Calculated properties

formula	space group	case	functional	remark	D(E) averaged from about 0.2 eV below to about 0.2 eV above E$_{F}$ [states/eV per atom]
PtPb$_{4}$	No. 125	-	PBEsol	doubtful: the k-mesh, or the interpolation on it, may be too coarse	0.502
Si$_{5}$Ge$_{3}$Sn$_{2}$	No. 160	under 2 GPa	rev-vdW-DF2	-	0.203